{"formula": "bare (111) face of copper", "case": "reaction Co(iPr-amd)2 → C16H33CoN4* + H* (by C-H scission; Co(iPr-amd)2 = bis(N,N'-diisopropylacetamidinato)cobalt), A = 1.48 nm², P = 10 Pa", "xc": "transition-state theory on rev-vdW-DF2//r2SCAN+rVV10", "remark": "this method missed its lab check on sticking probabilities; a lower, reacted state exists; the adsorbed molecule has a nearly broken bond", "Arrhenius activation energy for reaction from the adsorbed state (250 °C) [eV]": 0.78, "lg(k/s⁻¹) for the reaction starting from the adsorbed state, 250 °C": 6.0}
{"formula": "amino-functionalized HfO₂(001) (monoclinic phase, μ-NH₂ coverage 3.8/nm², μ-OH coverage 3.8/nm²)", "case": "MoO2Cl2 adsorbed on a full inhibitor layer of aniline (bound by aniline + NH2* → C6H6N* + NH3; 3.8 per nm²), less one molecule per cell,, surface cell area 1.06 nm²", "xc": "r2SCAN+rVV10", "remark": "the slab has a lower form", "shortest distance from the molecule's O to the surface's Hf [Å]": 2.49, "shortest distance from the molecule's Cl to the surface's Hf [Å]": 2.80, "shortest distance from the molecule's Mo to the surface's O [Å]": 2.03, "height of the precursor's Mo relative to the undisturbed layer's topmost non-H atom [Å]": -2.6, "Bader net charge of the adsorbate [e]": -0.21}
{"formula": "a-SiO₂ (4.1 OH/nm²)", "case": "reaction O-H* + Ir(MeCp)(chd) → O-Ir(MeCp)(chd·H)* (Ir(MeCp)(chd) = (1,3-cyclohexadiene)(methylcyclopentadienyl)iridium) at a full inhibitor layer of (dimethylamino)trimethylsilane (bound by SiMe3(NMe2) + H* → SiC3H9* + C2H7N; 2.8 per nm²), A = 1.45 nm², P = 10 Pa", "xc": "transition-state theory on r2SCAN+rVV10", "remark": "not checked against measurements; from a constrained structure, not a true saddle; one patch of a glass that a learned potential made; the final products' energy is unknown; the slab has a lower form; with estimated vibrations", "log10 of the net rate per site in s⁻¹ at 150 °C, for this reaction in the absence of competing ones": -60.1, "log10 of the net rate per site in s⁻¹ at 250 °C, for this reaction in the absence of competing ones": -49.0, "log10 of the net rate per site in s⁻¹ at 350 °C, for this reaction in the absence of competing ones": -41.4}
{"formula": "bare (0001) face of ruthenium", "case": "reaction Ru(tmm)(CO)3 → Ru(tmm)(CO)2* + CO* (Ru(tmm)(CO)3 = tricarbonyl(trimethylenemethane)ruthenium) at a full inhibitor layer of 1-octanethiol (bound by OctSH → C8H17S* + ½ H2; 5.7 per nm²), less one molecule per cell,, A = 1.57 nm², P = 10 Pa", "xc": "transition-state theory on r2SCAN+rVV10", "remark": "not checked against measurements; from a constrained structure, not a true saddle; the inhibitors move aside, over an unknown barrier; the reference layer relaxed to a lower form; the top may be a constrained point on the way into the layer; with estimated vibrations", "Arrhenius activation energy for reaction from the adsorbed state (250 °C) [eV]": 1.16, "log10 A (s⁻¹), reaction from the adsorbed state, 250 °C": 12.1, "lg(k/s⁻¹) for the reaction starting from the adsorbed state, 250 °C": 0.9, "log10(k_−1/s⁻¹) for the reverse step at 250 °C": -9.5, "log10 of the reaction probability at 250 °C": -14.1}
{"formula": "bare TiN(100)", "case": "reaction [C4H9S]* + Ru(cymene)(chd) → [C4H9S]Ru(cymene)* + chd (Ru(cymene)(chd) = (1,3-cyclohexadiene)(p-cymene)ruthenium) at a full inhibitor layer of butanethiol (bound by BuSH → C4H9S* + ½ H2; 5.6 per nm²), 1.78 nm² cell", "xc": "optB88-vdW//r2SCAN+rVV10", "remark": "not checked against measurements; from a constrained structure, not a true saddle; its electronic state is in doubt; the reference layer relaxed to a lower form", "transition-state energy relative to the separated reactants [eV]": 5.95, "activation energy E_a referenced to the adsorbed state [eV]": 6.71}
{"formula": "bare (110) face of tungsten", "case": "bis(acetylacetonato)dioxomolybdenum adsorbed on a full inhibitor layer of acetylacetone (enol) (bound by Hacac → C5H7O2* + ½ H2; 2.7 per nm²), A = 1.48 nm², P = 10 Pa", "xc": "transition-state theory on rev-vdW-DF2//r2SCAN+rVV10", "remark": "not checked against measurements; with estimated vibrations", "log10 of the equilibrium fractional coverage by the intact molecule at 250 °C, ignoring reactions": -8.3}